We ran LAK on r2SCAN geometries on an In atom (bonded to 6 O; 2.54 Å from the defect) at interstitial H (charge +1; as a hydroxyl; nearest metals In at 2.5 Å, In at 2.7 Å, Ga at 2.7 Å, Ga at 2.9 Å and In at 3.1 Å) in amorphous InGaZnO4 (remark: such values missed their lab check, which had only other elements; a learned potential made the glass) and found that its QCC C_Q for In-115 is 108 MHz.
When the reaction H2* + Cl* → HCl* + H* on Ru/Si-terminated CsCl-type RuSi(110) is calculated with harmonic transition-state theory on r2SCAN+rVV10//rev-vdW-DF2 (remark: the same calculation in rev-vdW-DF2 missed its lab check on barriers), the base-10 logarithm of the per-site forward rate constant in s⁻¹ at 200 °C and unit coverages is 4.4, the base-10 logarithm of the per-site forward rate constant in s⁻¹ at 300 °C and unit coverages is 5.8, the base-10 logarithm of the per-site forward rate constant in s⁻¹ at 400 °C and unit coverages is 6.8 and the log10 of the reverse rate constant in s⁻¹ at 300 °C, per site at unit coverages is 10.7.
When the reaction MoF6 → MoF5* + F* at a full inhibitor layer of acetic acid (bound by AcOH → C2H3O2* + ½ H2; 7.4 per nm²), less one molecule per cell, on clean W(110) surface (A = 1.48 nm² per cell) is calculated with r2SCAN+rVV10, the length of the reacting Mo–F bond in the transition-state structure is 2.00 Å and the length of the reacting F–W bond in the transition-state structure is 2.65 Å.
We ran rev-vdW-DF2 on CH4 on CH/Rh(111) at a precoverage of 4.0 CH/nm² (in-plane cell area 1.01 nm²) and found that its carbon–hydrogen bond length in the adsorbate is 1.10 Å.
We ran r2SCAN on HSE06 geometries on substitutional platinum on the silicon site (Pt_Si) in β-trisilicon tetranitride in P6_3/m, no. 176 (charge +1, spin 1/2, about Cs symmetry, nucleus: Si with 4 N at 1.72 to 1.75 Å, 2.98 Å from the atom with the most spin, mean of 2 alike) (remark: the isotropic part lacks core polarization) and found that its Si-29 contact hyperfine constant is -6.40 MHz and its ²⁹Si anisotropic hyperfine parameter b (with A∥ = a + 2b) is -0.82 MHz.
When a two-Si-backed N dangling-bond trap near Si3N4 on polar-face Al0.25Ga0.75N (3.3 Å into the amorphous Si3N4 from interface 1, the metal face, (0001), of Al0.25Ga0.75N against Si3N4, total charge 0, reaction: N-H + H′2 → N-H′ + HH′) is calculated with r2SCAN + transition-state theory with a kT/h prefactor (remark: one path at one site in one model; not checked against measurements), the log10(kf/s⁻¹) with zero-point energy correction at 125 °C is -10.3, the log10(kf/s⁻¹) with zero-point energy correction at 400 °C is -0.6, the log10 of the backward rate constant in s⁻¹, including ZPE correction, at 125 °C is -10.3 and the log10 of the backward rate constant in s⁻¹, including ZPE correction, at 400 °C is -0.6.
When MoO2Cl2 adsorbed on a full inhibitor layer of 3-hexyne (bound by hexyne → C6H9* + H*; 2.6 per nm²), less one molecule per cell, on bare C54 TiSi2(001) surface (10 Pa gas pressure, 1.57 nm² cell) is calculated with transition-state theory on rev-vdW-DF2//r2SCAN+rVV10 (remark: not checked against measurements; its electronic state is in doubt; the slab has a lower form; with estimated vibrations), the base-10 logarithm of the equilibrium fractional coverage of the intact adsorbate at 400 °C, without reactions is 0.0.
When the C–Ti pair (neutral atoms, isolated) (lowest-energy electronic state found) is calculated with scalar-relativistic r2SCAN, the energy of the HOMO with the atoms 0.1 Å apart is -2.28 eV, the energy of the HOMO with the atoms 0.125 Å apart is -4.48 eV, the energy of the HOMO with the atoms 0.15 Å apart is -4.56 eV, the energy of the HOMO with the atoms 0.2 Å apart is -4.66 eV, the energy of the HOMO with the atoms 0.25 Å apart is -4.69 eV and the energy of the HOMO with the atoms 0.3 Å apart is -4.69 eV.